Calculated properties

compound & space group & theory & remark & formation energy per atom [eV atom⁻¹] \\
\hline
monoclinic SSn$_{3}$Te$_{7}$W & Pm & DFT (LDA) & doubtful: it includes the strain energy of another functional's geometry & -0.08 \\